Simulation summary

When Sc2In2BN5 [R3m, rhombohedral] is calculated with TASK, the electron effective mass is 0.38 m_0.
We ran DFT (LDA) on CTe2 [Pa-3, cubic] and found that its electron effective mass is 1.22 m_0.
We ran SG4 on In4Ga2P3As3 [P-4m2, tetragonal] and found that its electron effective mass is 0.03 m_0.
We ran MS2 on AlN (+4.5% shear, axes [1-100] and [11-20]) and found that its electron effective mass is 0.30 m_0.